compound	case	method	remark	polar angle of the tail axis measured from the substrate normal [°]
pristine Ag(111)	ordered monolayer of the phosphonic acid C11H26NO3P (R-PO(OH)2 → RPO3H* + ½ H2, R = 11-aminoundecyl), 3.47 molecules per nm², 1 per cell	rev-vdW-DF2	this kind of calculation missed its lab check; such tilts were far too large	52
pristine Ni(111)	ordered monolayer of the amine C4H11N (R-NH2 → RNH2*, R = butyl), 3.85 molecules per nm², 1 per cell	rev-vdW-DF2	this kind of calculation missed its lab check; such tilts were far too large	24
pristine Ru(0001)	ordered monolayer of the carboxylic acid C12H25NO2 (R-COOH → RCOO* + ½ H2, R = 11-aminoundecyl), 3.97 molecules per nm², 1 per cell	rev-vdW-DF2	this kind of calculation missed its lab check; such tilts were far too large	46
unmodified GaN (10$\bar{1}$0) surface	ordered monolayer of the alcohol C10H5F17O (R-OH → RO* + H*, R = 1H,1H,2H,2H-perfluorodecyl, H* on a surface anion), 2.03 molecules per nm², 1 per cell	rev-vdW-DF2	this kind of calculation missed its lab check; such tilts were far too large	63
pristine Cu(100)	ordered monolayer of the carboxylic acid C12H25NO2 (R-COOH → RCOO* + ½ H2, R = 11-aminoundecyl), 3.94 molecules per nm², 1 per cell	rev-vdW-DF2	this kind of calculation missed its lab check; such tilts were far too large	48
bare tetragonal W2N(001), of the β-Mo2N type	ordered monolayer of the amine C12H27N (R-NH2 → RNH2*, R = dodecyl), 5.46 molecules per nm², 1 per cell	rev-vdW-DF2	this kind of calculation missed its lab check; such tilts were far too large	23
bare WC(0001), ending in W	ordered monolayer of the carboxylic acid C19H38O2 (R-COOH → RCOO* + ½ H2, R = octadecyl), 4.55 molecules per nm², 1 per cell	rev-vdW-DF2	this kind of calculation missed its lab check; such tilts were far too large; a carboxylate has bent over, and binds through its carbon too	38
unmodified TiC (100) surface	ordered monolayer of the thiol C8H18S (R-SH → RS* + ½ H2, R = octyl), 3.57 molecules per nm², 1 per cell	rev-vdW-DF2	this kind of calculation missed its lab check; such tilts were far too large	54
pristine α-Al$_2$O$_3$(1$\bar{1}$02)	ordered monolayer of the carboxylic acid C11H5F17O2 (R-COOH → RCOO* + H*, R = 1H,1H,2H,2H-perfluorodecyl, H* on a surface anion), 2.05 molecules per nm², 1 per cell	rev-vdW-DF2	this kind of calculation missed its lab check; such tilts were far too large	61
pristine (001) facet of monoclinic-phase ZrO$_2$	ordered monolayer of the carboxylic acid C11H5F17O2 (R-COOH → RCOO* + H*, R = 1H,1H,2H,2H-perfluorodecyl, H* on a surface anion), 3.73 molecules per nm², 1 per cell	rev-vdW-DF2	this kind of calculation missed its lab check; such tilts were far too large; includes a rearrangement of the surface	19